- gaseous InCl2(NSi2H6), name: dichloro(disilylamido)indium: r2SCAN-D4//ωB97X-D3(BJ) (remark: not checked against measurements; the ion is at best metastable) adiabatic ionization energy 8.92 eV
- gaseous NbCl5(PH3), name: pentachloro(phosphine)niobium: r2SCAN-D4//ωB97X-D3(BJ) (remark: not checked against measurements; DFT may falsely share the charge between the ion's pieces) adiabatic ionisation potential (AIP) for forming the cation as weakly bound fragments 9.02 eV
- gaseous Ni(NH3), name: amminenickel: B2GP-PLYP-D3(BJ)//ωB97X-D3(BJ) (remark: not checked against measurements; a ground state's spin is unsure) adiabatic ionization energy 5.71 eV, EA (adiabatic, anion made up of loosely associated fragments) 0.57 eV
- gaseous In(OiPr)2, name: diisopropoxoindium: B2GP-PLYP-D3(BJ)//ωB97X-D3(BJ) (remark: not checked against measurements; the ion is at best metastable) adiabatic ionization energy 6.86 eV